DFT results

CsRbHg2Bi2 (P4mm) by MACE-MPA-0 (machine-learned potential) -> shear modulus (Hill average) 6.07 GPa, Young's modulus (Hill average) 15.81 GPa, elastic constant C11 23.99 GPa, elastic constant C12 5.09 GPa, elastic constant C13 10.25 GPa, elastic constant C33 21.05 GPa
HfTi2N2 (C2/m) by HSE06 -> density of states within about 0.4 eV of the Fermi level 0.293 states/eV per atom
Y4ZrSc3P4 (C2/m) by r2SCAN -> volume 21 Å³ per atom
AgInSnTe3Se (P1) by WC -> formation energy -0.2 eV per atom
NbW (Fd-3m), -3% uniaxial strain along [001], other dimensions held by HSE06 -> density of states within about 0.2 eV of the Fermi level 0.549 states/eV per atom, mean Fermi velocity 8.377 10⁵ m/s, energy relative to the unstrained cell 21.23 meV/atom, uniaxial stress, positive in tension -14.25 GPa
AgBiF4 (I41/amd) by HSE06 -> volume 15 Å³ per atom
ZnIn2GeO6 (R3) by RPA@r²SCAN -> formation energy -1.8 eV per atom
TiSi3C4 (P3m1), +2.4% axial strain along [1-100] at fixed cross-section by GFN1-xTB (tight binding) -> energy relative to the unstrained cell 7.030 meV/atom, uniaxial stress, positive in tension 8.173 GPa
YIrCoSi2 (I-4m2) by optB88-vdW -> volume 16 Å³ per atom
Al4NPAs2 (P-4m2), lattice parameters set to Ga4NPAs2 values by PBE0-1/3 -> calculated band gap 2.5 eV
rock-salt calcium oxide (Fm-3m), (111) plane strained biaxially by -0.8% by SevenNet-l3i5 (machine-learned potential) -> energy relative to the unstrained cell 1.250 meV/atom, mean in-plane stress, positive in tension -1.780 GPa
Ti3Te (Pm-3m) by r2SCAN (remark: doubtful) -> mean Fermi velocity 2.518 10⁵ m/s
MoTi4C5 (I4/m) by HSE06 -> calculated band gap 0.0 eV
TaNi2Pb (Fm-3m) by PBEsol -> density 14.09 g/cm³, mean distance to the nearest neighbour 2.685 Å, lattice constant a 6.200 Å, mean distance from the Pb site to its 8 nearest neighbours 2.685 Å
scheelite-type calcium molybdate, (110) plane strained biaxially by +1% by PBEsol -> lowest optical phonon at the zone centre (negative if imaginary) 102.8 cm⁻¹
Pb4Cd2S3Se3 (C2/m) by HSE06 -> volume 26 Å³ per atom